Compound	Space group	Functional	Remark	Energy of mixing from SiO2 and GeO2 in the P63/mmc structure [meV/atom]
hexagonal ordered Si0.5Ge0.5O2	P6_3mc	rigid-ion Morse (force field)	doubtful: the cell and its end members may not have kept one structure	6.316